{"compound": "α-cristobalite SiO2(101) surface with 4.9 single silanol groups/nm²", "system": "reaction O-Ge(OEt)3* + NH3 → O-Ge(NH2)(OEt)2* + EtOH (co-reactant's ligand exchange; following O-H* + Ge(OEt)4 → O-Ge(OEt)3* + EtOH; the grafted Ge is bonded to one O of the surface), 1.63 nm² cell", "method": "rev-vdW-DF2//r²SCAN+rVV10", "remark": "r2SCAN+rVV10 missed its lab check on barriers; a higher saddle may lie on the way", "forward barrier from the adsorbed state [eV]": 0.75, "E_TS relative to the separated reactants [eV]": 0.04, "reverse barrier from the adsorbed products [eV]": 0.36, "overall energy barrier including desorption (largest rise from any state to a subsequent one) [eV]": 1.22}